formula & space group & case & measured & theory & result \\
\hline
orthorhombic InB3PSb3 & Pmm2, orthorhombic & - & - & DFT (r2SCAN) & lowest optical phonon at the zone centre (negative if imaginary) 24.37 cm⁻¹ \\
Zn2Si2P3Sb & C2 & on the lattice of Cd2Si2P3Sb & - & DFT-PBEsol & lowest optical phonon at the zone centre (negative if imaginary) 82.39 cm⁻¹ \\
triclinic AlBr2I & P-1, triclinic & P = 6 GPa & - & rVV10 & lowest optical phonon at the zone centre (negative if imaginary) 60.20 cm⁻¹ \\
rhombohedral AgAl4 & R-3m, rhombohedral & uniaxially strained by +2% along [11-20], zero transverse strain & - & EAM (force field) & lowest optical phonon at the zone centre (negative if imaginary) 46.87 cm⁻¹ \\
FePt2Hg & P4/mmm & on the lattice of FePt2Zn & - & DFT-PBEsol & lowest optical phonon at the zone centre (negative if imaginary) 100.8 cm⁻¹ \\
tetragonal BaCaBiF & P4/nmm, tetragonal & - & - & DFT (LDA) & lowest optical phonon at the zone centre (negative if imaginary) 46.20 cm⁻¹ \\
monoclinic RbKSb2S4 & C2, monoclinic & +1.6% isotropic strain within the (001) plane & - & DFT (r2SCAN) & lowest optical phonon at the zone centre (negative if imaginary) 40.31 cm⁻¹ \\
tetragonal MgCdHg2Se4 & I-42m, tetragonal & ε_[100] = -1.6%, uniaxial & - & PBE0 & lowest optical phonon at the zone centre (negative if imaginary) 26.32 cm⁻¹ \\
monoclinic ZrWS4 & P2/m, monoclinic & - & - & HSE06+D3(BJ) & lowest optical phonon at the zone centre (negative if imaginary) 96.00 cm⁻¹ \\
orthorhombic WMoO4 & Cmmm, orthorhombic & - & - & DFT-PBEsol & lowest optical phonon at the zone centre (negative if imaginary) 136.2 cm⁻¹ \\
trigonal YAgTe2 & P3m1, trigonal & - & - & DFT (r2SCAN) & lowest optical phonon at the zone centre (negative if imaginary) 54.98 cm⁻¹; lattice thermal conductivity along the c axis at 300 K 0.724 W/(m K) \\
CdGaAsS & R3m & - & - & PET-MAD-S 1.6 (machine-learned potential) & lowest optical phonon at the zone centre (negative if imaginary) 51.58 cm⁻¹; mean lattice thermal conductivity at 300 K 13.39 W/(m K); lattice thermal conductivity across the c axis at 300 K 13.92 W/(m K); lattice thermal conductivity along the c axis at 300 K 12.33 W/(m K); mean lattice thermal conductivity at 300 K with a single isotope of each element 13.83 W/(m K) \\
trigonal CdZn7S6Se2 & P3m1, trigonal & - & - & PET-OMAD-S (machine-learned potential) & lowest optical phonon at the zone centre (negative if imaginary) 27.48 cm⁻¹; mean lattice thermal conductivity at 300 K 10.85 W/(m K); lattice thermal conductivity across the c axis at 300 K 11.86 W/(m K); lattice thermal conductivity along the c axis at 300 K 8.815 W/(m K); mean lattice thermal conductivity at 300 K with a single isotope of each element 11.37 W/(m K) \\
rhombohedral Cd2Au3Si & R-3m, rhombohedral & - & - & DFT (LDA) & lowest optical phonon at the zone centre (negative if imaginary) -56.96 cm⁻¹ \\
L12 NbIr3 & - & - & - & PET-MAD-S 1.6 (machine-learned potential) & lowest optical phonon at the zone centre (negative if imaginary) 126.3 cm⁻¹ \\
MgIn2Se4 & P-42m & - & - & hybrid DFT (HSE06) & lowest optical phonon at the zone centre (negative if imaginary) 57.69 cm⁻¹ \\
cubic Ti3Pt & Pm-3n, cubic & strained +4.5% in shear between [001] and [110] & - & EAM (force field) & lowest optical phonon at the zone centre (negative if imaginary) 64.29 cm⁻¹ \\
tetragonal NbWV2Ge2 & P4mm, tetragonal & - & - & DFT (r2SCAN) & lowest optical phonon at the zone centre (negative if imaginary) 84.79 cm⁻¹ \\
MgCuInSn & P3m1 & - & - & hybrid DFT (HSE06) & lowest optical phonon at the zone centre (negative if imaginary) 83.21 cm⁻¹ \\
Pb3Zn2Te5 & I-4m2 & - & - & DFT (r2SCAN) & lowest optical phonon at the zone centre (negative if imaginary) -26.26 cm⁻¹ \\
SnSi2 & C2/m & - & - & DFT (r2SCAN) & lowest optical phonon at the zone centre (negative if imaginary) 75.08 cm⁻¹; mean lattice thermal conductivity at 300 K 34.67 W/(m K); mean lattice thermal conductivity at 300 K with a single isotope of each element 37.75 W/(m K) \\
monoclinic ScSbSe3 & P2_1/m, monoclinic & ε_[100] = +2%, uniaxial & - & r2SCAN+D3(BJ) & lowest optical phonon at the zone centre (negative if imaginary) 52.06 cm⁻¹ \\
hexagonal Sn2CGe & P6_3mc, hexagonal & -2.4% isotropic strain within the (10-10) plane & - & DFT (r2SCAN) & lowest optical phonon at the zone centre (negative if imaginary) 36.07 cm⁻¹ \\
orthorhombic Ca2BiSb2 & Immm, orthorhombic & - & - & optB88-vdW & lowest optical phonon at the zone centre (negative if imaginary) 47.71 cm⁻¹ \\
orthorhombic Sr2SiO4 & Fddd, orthorhombic & - & Sr2SiO4 (phase not stated): refractive index = 1.732 (at 589 nm, middle principal value) & DFT-PBEsol & lowest optical phonon at the zone centre (negative if imaginary) 67.40 cm⁻¹; mean electronic relative permittivity 3.131; long-wavelength refractive index (mean over directions) 1.769 \\
rhombohedral LaNiAl4Ge2 & R-3m, rhombohedral & -2% isotropic strain within the (0001) plane & - & DFT-PBEsol & lowest optical phonon at the zone centre (negative if imaginary) 88.49 cm⁻¹ \\
wurtzite AlN & - & ε_[0001] = -0.5%, uniaxial & unstrained AlN (P63mc): thermal conductivity = 170 W/(m K) (packaging ceramic), thermal conductivity = 170 W/(m K) (packaging material), thermal conductivity = 180 W/(m K) (ceramic, sintered) & DFT-PBEsol & lowest optical phonon at the zone centre (negative if imaginary) 236.4 cm⁻¹; mean lattice thermal conductivity at 300 K 310.0 W/(m K); lattice thermal conductivity across the c axis at 300 K 320.1 W/(m K); lattice thermal conductivity along the c axis at 300 K 289.7 W/(m K); mean lattice thermal conductivity at 300 K with a single isotope of each element 310.3 W/(m K) \\
orthorhombic WRuIrRh & Pmmm, orthorhombic & - & - & SevenNet-0 (machine-learned potential) & lowest optical phonon at the zone centre (negative if imaginary) 43.23 cm⁻¹ \\
rhombohedral NaRuO3 & R-3c, rhombohedral & - & - & DFT (r2SCAN) & lowest optical phonon at the zone centre (negative if imaginary) 93.09 cm⁻¹ \\
SbOBr & P4/nmm & - & - & DFT (r2SCAN) & lowest optical phonon at the zone centre (negative if imaginary) -67.44 cm⁻¹ \\
Ba2Br5 & Ibam & -2.25% biaxial strain in the (001) plane, other dimensions held & - & DFT-PBEsol & lowest optical phonon at the zone centre (negative if imaginary) 48.54 cm⁻¹ \\
Zr3Ti3Ge2As & P-62m & +1% biaxial strain in the (0001) plane & - & DFT (r2SCAN) & lowest optical phonon at the zone centre (negative if imaginary) 136.1 cm⁻¹ \\